| Formula | Space group | Functional | Result |
|---|---|---|---|
| CaTe2 | Pa-3 | r2SCAN meta-GGA | density 4.51 g/cm3; energy above the convex hull of competing phases 71 meV per atom; atomization energy per atom 3.42 eV per atom |
| BeO | P42/mnm | an optimally tuned hybrid (PBE-based) | calculated direct–fundamental bandgap difference (optimally tuned hybrid functional) 0.04 eV; tuned fraction of short-range exact exchange 36.9 %; spread Ω of the Wannier function used in the optimal tuning 0.82 Å² |
| Hg2As3P | P21 | perturbation theory (r2SCAN) | high-frequency dielectric constant ε∞ used in the AMSET calculation 14.1 |
| V2CrMnSi | Cm | Boltzmann equation in r2SCAN | wave-like tunneling fraction of the lattice thermal conductivity at 300 K from the Boltzmann transport equation with r2SCAN 0.00 %; mean ratio of phonon line width to phonon frequency at 300 K (DFT-BTE, r2SCAN) 0.20 % |